SevenNet-0 (machine-learned potential) run on monoclinic Mg2RuInGa2 (C2/m, No. 12) finished: bulk elastic modulus = 66 GPa